Computed values

Crystal & Theory & Remark & Mean coordination by solid-angle shells & Mean bond length by solid-angle shells [Å] \\
\hline
a-Fe0.57Ga0.12Zr0.12B0.19 & r²SCAN & a learned potential made the glass; the density missed its lab check & 11.625 & 2.57 \\
a-Co0.68Ga0.19Zr0.13 & r²SCAN & a learned potential made the glass; the density missed its lab check & 12.360 & 2.634 \\
a-Ni0.61Mg0.16Si0.23 & r²SCAN & a learned potential made the glass; the density missed its lab check & 12.127 & 2.562 \\
amorphous Co76P16Y8 & r²SCAN & a learned potential made the glass; the density missed its lab check & 11.895 & 2.571 \\
a-Co0.65Nb0.06B0.29 & r²SCAN & a learned potential made the glass; the density missed its lab check & 11.905 & 2.384 \\
non-crystalline W0.72Y0.15N0.13 & r²SCAN & a learned potential made the glass; the density missed its lab check & 11.430 & 2.893 \\
a-Fe0.72Zr0.13Co0.06P0.09 & r²SCAN & a learned potential made the glass; the density missed its lab check & 12.346 & 2.659 \\
amorphous Fe62Co28Zr10 & r²SCAN & a learned potential made the glass; the density missed its lab check & 12.585 & 2.629 \\
a-Co0.68Ga0.2Zr0.12 & r²SCAN & a learned potential made the glass; the density missed its lab check & 12.285 & 2.627 \\
non-crystalline Ni0.68Ti0.12Ta0.11N0.09 & r²SCAN & a learned potential made the glass; the density missed its lab check & 11.393 & 2.532 \\
a-Ta0.64Ca0.16Fe0.11Au0.09 & r²SCAN & a learned potential made the glass; the density missed its lab check & 12.263 & 3.033 \\
a-Fe0.68Sc0.07B0.25 & r²SCAN & a learned potential made the glass; the density missed its lab check & 11.845 & 2.477 \\
a-Co0.58Fe0.27Y0.15 & r²SCAN & a learned potential made the glass; the density missed its lab check & 12.310 & 2.697 \\
a-Cu0.7Zr0.14P0.16 & r²SCAN & a learned potential made the glass; the density missed its lab check & 11.523 & 2.631 \\
amorphous Fe53P20Cr18Zr9 & r²SCAN & a learned potential made the glass & 11.907 & 2.64 \\
a-Ni0.75Y0.17Fe0.08 & r²SCAN & a learned potential made the glass; the density missed its lab check & 12.050 & 2.661 \\